First-principles data

Compound  Space group  Theory  Enthalpy of formation [eV per atom]
Fe2MnAsO6  R3, #146  PBE+U  -1.7
Li2AgSn2  I4_1/amd, #141  SevenNet-0 (machine-learned potential)  -0.3